DFT results

Task: estimate the r²SCAN result for CaFe2F8 (space group I422, no. 97).
Answer: net magnetic moment 0.00 μB per atom

Task: estimate the PBEsol result for CrS2 (space group Fd-3m, no. 227).
Answer: net magnetic moment 0.67 μB per atom

Q: What does PBE give for RbMnSb (space group P4/nmm, no. 129)?
A: The net magnetic moment is 0.00 μB per atom.

Q: What does PBE give for EuNi2As2 (space group I4/mmm, no. 139) (biaxially strained by +0.8% in the (001) plane)?
A: The net magnetic moment is 1.36 μB per atom.

Task: estimate the r²SCAN result for Ni2Bi3O7 (space group Cmc21, no. 36).
Answer: net magnetic moment 0.00 μB per atom

Task: estimate the rev-vdW-DF2 result for MoVS4 (space group P-6m2, no. 187).
Answer: net magnetic moment 0.12 μB per atom

Q: What does PBEsol give for CoPtPdNi (space group P4mm)?
A: The net magnetic moment is 0.82 μB per atom.

Q: What does PBEsol give for MnCoSb2As2 (space group Pm) (at 4 GPa)?
A: The net magnetic moment is 0.13 μB per atom.

Q: What does RPBE give for Mg7MnAs4 (space group P-42m, no. 111) (at 1 GPa)?
A: The net magnetic moment is 0.26 μB per atom.

Q: What does PBEsol give for Ba2SnRuO6 (space group Fm-3m, no. 225)?
A: The net magnetic moment is 0.22 μB per atom.

Task: estimate the PBEsol result for LaMnAl2 (space group P4/mmm, no. 123).
Answer: net magnetic moment 0.33 μB per atom

Task: estimate the WC result for MnSe (space group R-3m, no. 166) (biaxially strained by -1% in the (0001) plane).
Answer: net magnetic moment 0.00 μB per atom

Task: estimate the r²SCAN result for Co2AgCu2 (space group R-3m, no. 166).
Answer: net magnetic moment 0.73 μB per atom

Q: What does PBE+D3(BJ) give for Ti2VS4Se2 (space group P3m1, no. 156) (biaxially strained by -1% in the (0001) plane)?
A: The net magnetic moment is 0.10 μB per atom.

Task: estimate the LAK result for Ba2FeTaO6 (space group P4/mmm, no. 123).
Answer: net magnetic moment 0.49 μB per atom

Q: What does r²SCAN give for γ-HMnO2 (space group P21/c) (+2.25% shear strain between [100] and [010])?
A: The net magnetic moment is 0.00 μB per atom.

Task: estimate the HSE06 result for FeIn2S4 (space group Fd-3m, no. 227) (+1.2% uniaxial deformation along [001]).
Answer: net magnetic moment 0.57 μB per atom

Q: What does r2SCAN+rVV10 give for CoF2 (space group P42/mnm, no. 136) (+1.6% biaxial (001) strain at constant perpendicular cell length)?
A: The net magnetic moment is 1.00 μB per atom.

Q: What does r²SCAN give for MnVC2 (space group Amm2) (remark: doubtful)?
A: The net magnetic moment is 0.41 μB per atom.

Task: estimate the LDA result for CrFeCuGa (space group P4mm) (at 16 GPa).
Answer: net magnetic moment 0.00 μB per atom

Task: estimate the PBEsol result for MnCoNi2 (space group Pmmm, no. 47) (biaxially strained by -1.6% in the (001) plane) (remark: not the ground state).
Answer: net magnetic moment 1.29 μB per atom

Task: estimate the LDA result for CrCTe (space group Pmn21, no. 31) (+2% biaxial (010) strain at constant perpendicular cell length).
Answer: net magnetic moment 0.72 μB per atom

Task: estimate the PW91 result for MnZnAsBr (space group P3m1) (at 4 GPa).
Answer: net magnetic moment 1.06 μB per atom

Q: What does PBEsol give for MnFeCo2Ni4 (space group Pmm2, no. 25) (+1.5% [010]/[001] shear strain)?
A: The net magnetic moment is 1.37 μB per atom.

Q: What does PBE give for austenitic Ni2MnGa?
A: The net magnetic moment is 1.04 μB per atom.
In experiments on Ni2MnGa (Fm-3m), the saturation moment per atom is 1 μB (bulk samples).

Q: What does PBEsol give for CoFe (space group Imma)?
A: The net magnetic moment is 2.16 μB per atom.
Experiment gives CoFe (Pm-3m) a saturation moment per atom of 2.5 μB (0 K).

Q: What does PBE0 give for Hf2TiVO8 (space group Cm) (+2% biaxial strain in the (100) plane)?
A: The net magnetic moment is 0.08 μB per atom.

Q: What does HSE06 give for CsKMnH6 (space group F-43m)?
A: The net magnetic moment is 0.33 μB per atom.

Q: What does WC give for PtPdCo4 (space group R-3m, no. 166)?
A: The net magnetic moment is 1.35 μB per atom.

Task: estimate the WC result for LaRu2BiO6 (space group R32).
Answer: net magnetic moment 0.18 μB per atom

Task: estimate the PBE+D3(BJ) result for MoReSe4 (space group P-6m2, no. 187).
Answer: net magnetic moment 0.04 μB per atom

Task: estimate the PBE result for RbYCr2O6 (space group P4/mmm, no. 123) (-2.4% uniaxial deformation along [100]).
Answer: net magnetic moment 0.40 μB per atom